Simulation summary

DFT-r2SCAN gives Y₈NiSe₄S₃ (R-3m) a reflectance (λ = 450 nm) of 20 %, a reflectance (λ = 550 nm) of 26 %, a reflectance (λ = 633 nm) of 41 % and a reflectance (λ = 650 nm) of 43 %.
DFT-r2SCAN predicts that MgGa₄Al (P-6m2) has a reflectance (λ = 450 nm) of 82 %, a reflectance (λ = 550 nm) of 78 %, a reflectance (λ = 633 nm) of 75 % and a reflectance (λ = 650 nm) of 74 %.
DFT-r2SCAN gives Mg₂Ir₅ZnB₂ (P4/mbm) a reflectance (λ = 450 nm) of 45 %, a reflectance (λ = 550 nm) of 40 %, a reflectance (λ = 633 nm) of 47 % and a reflectance (λ = 650 nm) of 50 %.
r2SCAN+rVV10 predicts that Hg₂HfCl₅ (P-1) has a reflectance (λ = 450 nm) of 14 %, a reflectance (λ = 550 nm) of 12 %, a reflectance (λ = 633 nm) of 12 % and a reflectance (λ = 650 nm) of 13 %.
DFT-r2SCAN gives Zr₅Te₄ (I4/m) a reflectance (λ = 450 nm) of 37 %, a reflectance (λ = 550 nm) of 41 %, a reflectance (λ = 633 nm) of 48 % and a reflectance (λ = 650 nm) of 48 %.
DFT-r2SCAN predicts that MgV4AlC2 (P-6m2) has a reflectance (λ = 450 nm) of 46 %, a reflectance (λ = 550 nm) of 50 %, a reflectance (λ = 633 nm) of 48 % and a reflectance (λ = 650 nm) of 48 %.
DFT-r2SCAN gives Y₂InN (Cmcm) a reflectance (λ = 450 nm) of 44 %, a reflectance (λ = 550 nm) of 44 %, a reflectance (λ = 633 nm) of 45 % and a reflectance (λ = 650 nm) of 46 %.
DFT-r2SCAN predicts that Pt₃Si₄ (C2/m) has a reflectance (λ = 450 nm) of 38 %, a reflectance (λ = 550 nm) of 45 %, a reflectance (λ = 633 nm) of 52 % and a reflectance (λ = 650 nm) of 53 %.
DFT-r2SCAN predicts that LaMg₂Ru (Pnma) has a reflectance (λ = 450 nm) of 52 %, a reflectance (λ = 550 nm) of 53 %, a reflectance (λ = 633 nm) of 50 % and a reflectance (λ = 650 nm) of 50 %.
DFT-r2SCAN predicts that D019 MgCd3 (P63/mmc) has a reflectance (λ = 450 nm) of 88 %, a reflectance (λ = 550 nm) of 87 %, a reflectance (λ = 633 nm) of 85 % and a reflectance (λ = 650 nm) of 85 %.
DFT-r2SCAN predicts that CaYCu (I4mm) has a reflectance (λ = 450 nm) of 46 %, a reflectance (λ = 550 nm) of 59 %, a reflectance (λ = 633 nm) of 60 % and a reflectance (λ = 650 nm) of 61 %.
DFT-r2SCAN gives Y₂Cu₂Zn (P4/mbm) a reflectance (λ = 450 nm) of 42 %, a reflectance (λ = 550 nm) of 49 %, a reflectance (λ = 633 nm) of 63 % and a reflectance (λ = 650 nm) of 66 %.
DFT-r2SCAN predicts that ScNiCu (Cmcm) has a reflectance (λ = 450 nm) of 56 %, a reflectance (λ = 550 nm) of 55 %, a reflectance (λ = 633 nm) of 58 % and a reflectance (λ = 650 nm) of 58 %.
DFT-r2SCAN predicts that YPd₃B (P4mm) has a reflectance (λ = 450 nm) of 58 %, a reflectance (λ = 550 nm) of 55 %, a reflectance (λ = 633 nm) of 58 % and a reflectance (λ = 650 nm) of 58 %.
DFT-r2SCAN gives ZrTaGaC (P-6m2) a reflectance (λ = 450 nm) of 49 %, a reflectance (λ = 550 nm) of 49 %, a reflectance (λ = 633 nm) of 49 % and a reflectance (λ = 650 nm) of 49 %.
DFT-r2SCAN predicts that Na₂SrSn₄ (C2/c) has a reflectance (λ = 450 nm) of 55 %, a reflectance (λ = 550 nm) of 52 %, a reflectance (λ = 633 nm) of 52 % and a reflectance (λ = 650 nm) of 52 %.
DFT-r2SCAN predicts that ScMgSn2 (I4/mmm) has a reflectance (λ = 450 nm) of 68 %, a reflectance (λ = 550 nm) of 63 %, a reflectance (λ = 633 nm) of 63 % and a reflectance (λ = 650 nm) of 62 %.
DFT-r2SCAN predicts that Hf2NiGa3 (Cm) has a reflectance (λ = 450 nm) of 47 %, a reflectance (λ = 550 nm) of 46 %, a reflectance (λ = 633 nm) of 48 % and a reflectance (λ = 650 nm) of 49 %.
DFT-r2SCAN gives Pt₃GeSi₂ (P2₁/m) a reflectance (λ = 450 nm) of 46 %, a reflectance (λ = 550 nm) of 49 %, a reflectance (λ = 633 nm) of 49 % and a reflectance (λ = 650 nm) of 50 %.
DFT-r2SCAN gives ScTiAl (P63/mmc) a reflectance (λ = 450 nm) of 47 %, a reflectance (λ = 550 nm) of 54 %, a reflectance (λ = 633 nm) of 56 % and a reflectance (λ = 650 nm) of 56 %.
r2SCAN+rVV10 predicts that In3Bi2 (C2/c) has a reflectance (λ = 450 nm) of 69 %, a reflectance (λ = 550 nm) of 68 %, a reflectance (λ = 633 nm) of 69 % and a reflectance (λ = 650 nm) of 69 %.
DFT-r2SCAN gives Zr₅TaRu₆ (Immm) a reflectance (λ = 450 nm) of 50 %, a reflectance (λ = 550 nm) of 50 %, a reflectance (λ = 633 nm) of 53 % and a reflectance (λ = 650 nm) of 53 %.
DFT-r2SCAN predicts that Hf3NiPd2GaAl2 (Amm2) has a reflectance (λ = 450 nm) of 52 %, a reflectance (λ = 550 nm) of 55 %, a reflectance (λ = 633 nm) of 56 % and a reflectance (λ = 650 nm) of 56 %.
DFT-r2SCAN predicts that PdPt3Sb2 (C2/m) has a reflectance (λ = 450 nm) of 51 %, a reflectance (λ = 550 nm) of 55 %, a reflectance (λ = 633 nm) of 60 % and a reflectance (λ = 650 nm) of 60 %.